compound & space group & theory & calculated energy band gap [eV] \\
\hline
VMoNbC$_3$ & Imm2 & HSE06 & 0.00 \\